Calculated properties

* HgPb3STe3 in R3m, #160: r2SCAN theoretical band gap 0.23 eV